Co4Pd3 [#139] / revTPSS / calculated energy band gap: 0.0 eV
MgAlH5 [#20] / r2SCAN meta-GGA / calculated energy band gap: 3.9 eV
Nd2SiP [#63] / HSE06 hybrid DFT (remark: 4f levels left out) / calculated energy band gap: 0.0 eV
In7GaO12 [#15] / G0W0 with spin-orbit coupling / calculated energy band gap: 3.0 eV
Sr3(BO3)As [#194] / r2SCAN meta-GGA / calculated energy band gap: 2.5 eV
Pb3TiO6 [#12] / r2SCAN meta-GGA / calculated energy band gap: 1.2 eV
NaIn7Nb8F48 [#148] / HSE06 hybrid DFT / calculated energy band gap: 3.8 eV
chalcopyrite AgInSe2 / DD-r2SCANH with spin-orbit coupling / calculated energy band gap: 1.0 eV; vs observed: band gap = 1.2 eV (chalcopyrite, 298 K)